Computed values

Q: What does DD-RSH-CAM give for monoclinic C2H8CaN2O4Te2 (space group P2_1/c) (under 8 GPa pressure)?
A: The calculated smallest direct gap is 4.767 eV.

Task: estimate the PBEsol+D3 result for RbZnInCl6 (space group P312).
Answer: shear modulus (VRH average) 7.04 GPa, E_VRH 18.84 GPa, single-crystal elastic constant C11 43.75 GPa, single-crystal elastic constant C12 21.88 GPa and single-crystal elastic constant C13 16.45 GPa

Task: estimate the GGA-PBEsol result for orthorhombic calcium magnesium titanium oxide CaMgTi4O10 (space group Amm2) (-0.5% [001] uniaxial strain) (remark: doubtful).
Answer: conduction-band effective mass 1.24 m_e

When Zn5In2S8 (hexagonal) is measured, the band gap is 2.84 eV.
Q: What does TM give for tetragonal zinc indium sulfide Zn5In2S8 (space group I-4m2)?
A: The calculated bandgap energy is 1.7 eV.